* beta-Ga2Se3 in Cc, #9: r2SCAN with spin–orbit coupling valence spin splitting 5 meV, valence spin splitting coefficient α 0.16 eV Å, conduction spin splitting 0.00 meV, conduction spin splitting coefficient α 0.08 eV Å